Computed values

formula, space group, case, functional, remark, result
AlNi2Ti, P4/mmm, -, LDA, -, density of states within about 0.2 eV of the Fermi energy 0.896 states/eV per atom; avg. Fermi velocity v_F 3.057 10⁵ m/s
HfPt2Se5Te, P3m1, +0.75% biaxial strain parallel to (0001), r²SCAN, "doubtful: the average over energy may be far from the value at the Fermi level itself, and can even change the other way", density of states within about 0.2 eV of the Fermi energy 0.099 states/eV per atom
CoLaSn6, P4/mmm, -, PBEsol, -, density of states within about 0.2 eV of the Fermi energy 0.907 states/eV per atom
Pt3Ag5, Cmmm, -, r²SCAN+SOC, -, density of states within about 0.2 eV of the Fermi energy 0.478 states/eV per atom
1T-TiSe2, P-3m1, -, TM, -, density of states within about 0.2 eV of the Fermi energy 0.274 states/eV per atom; avg. Fermi velocity v_F 3.324 10⁵ m/s
MgFePd6, I4mm, -, BEEF-vdW, -, density of states within about 0.2 eV of the Fermi energy 0.858 states/eV per atom; spin polarization near the Fermi level -35.77 %; largest on-site spin moment 3.269 Bohr magnetons
Au4CaP2, R-3m, -, r²SCAN, -, density of states within about 0.2 eV of the Fermi energy 0.152 states/eV per atom
As2CoZr2, P63/mmc, -, PBEsol, -, density of states within about 0.2 eV of the Fermi energy 0.517 states/eV per atom; largest on-site spin moment 0.485 Bohr magnetons
Al3As2InN2, Cmm2, -, HSE12s, -, density of states within about 0.2 eV of the Fermi energy 0.185 states/eV per atom
FeHf2Zn, P4/mmm, -, PBEsol, -, density of states within about 0.2 eV of the Fermi energy 0.617 states/eV per atom; avg. Fermi velocity v_F 3.185 10⁵ m/s; spin polarization near the Fermi level 23.25 %; arithmetic mean of the Voigt and Reuss shear moduli 55.13 GPa; E_VRH 146.7 GPa; C11 221.0 GPa
As3Ba, C2/m, -, r²SCAN, -, density of states within about 0.2 eV of the Fermi energy 0.055 states/eV per atom
Au4CoRu4, I4/mmm, -1.2% biaxial strain parallel to (100), r²SCAN, -, density of states within about 0.2 eV of the Fermi energy 0.782 states/eV per atom; spin polarization near the Fermi level -18.56 %; largest on-site spin moment 2.198 Bohr magnetons